Computed values

1. TaSTe, sheet, strained +1% along both in-plane axes: SevenNet-0 (machine-learned potential) energy relative to the unstrained cell 0.891 meV/atom, mean in-plane stress, positive in tension 0.394 N/m
2. Ba2FeWO6 [Fm-3m], -1% biaxial strain in the (001) plane: CHGNet 0.3.0 (machine-learned potential) energy relative to the unstrained cell 0.539 meV/atom, mean in-plane stress, positive in tension -0.928 GPa
3. ordered Ta0.5Nb0.5Ru [#123], (001) biaxial strain, ε = -0.8%: optB88-vdW (remark: doubtful) energy relative to the unstrained cell 1.922 meV/atom
4. Sn2PtS2Se4, sheet, strained +1.6% along both in-plane axes: PBE energy relative to the unstrained cell 5.431 meV/atom, mean in-plane stress, positive in tension 1.271 N/m
5. GeSiS4 [I-4], +2% biaxial strain in the (001) plane: PBEsol energy relative to the unstrained cell 0.881 meV/atom, mean in-plane stress, positive in tension 0.375 GPa
6. CdZn2O3 [#186], [0001] axis strained uniaxially by +2.4%: PBEsol energy relative to the unstrained cell 3.213 meV/atom, uniaxial stress, positive in tension 3.435 GPa
7. K2TaNbO6 [#6], (001) biaxial strain, ε = -1.5%: PBEsol energy relative to the unstrained cell 5.887 meV/atom, mean in-plane stress, positive in tension -5.170 GPa
8. Hf4ZrCN4 [#44], (001) biaxial strain, ε = -2.4%: MACE-MPA-0 (machine-learned potential) energy relative to the unstrained cell 24.59 meV/atom, mean in-plane stress, positive in tension -14.43 GPa
9. NbTi3O8 [#25], (010) biaxial strain, ε = -1.2%: r²SCAN energy relative to the unstrained cell 3.362 meV/atom, mean in-plane stress, positive in tension -2.398 GPa
10. CdZnSn2O6 [#146], [11-20] axis strained uniaxially by -1%: PET-OMAD-S (machine-learned potential) energy relative to the unstrained cell 0.627 meV/atom, uniaxial stress, positive in tension -1.637 GPa
11. Cu3PS2Se2 [#5], strained +4.5% in shear between [100] and [010]: r²SCAN energy relative to the unstrained cell 5.526 meV/atom, shear stress 2.091 GPa
12. Ga3AlPAs3 [#160], (0001) biaxial strain, ε = +2%: GFN1-xTB (tight binding) energy relative to the unstrained cell 7.062 meV/atom, mean in-plane stress, positive in tension 2.386 GPa